DFT results

Crystal; Space group; Case; experiment; Theory; Result
(110)-oriented B3 MgO surface; -; 21.2 Å thick film; MgO (Fm-3m): ionisation energy = 6.7 eV (MIES); DFT-PBE; IP 5.52 eV
ordered Mg0.5Cd0.5I2; C2/m, no. 12; -; -; PBE0@PBE; calculated min. direct gap 4.133 eV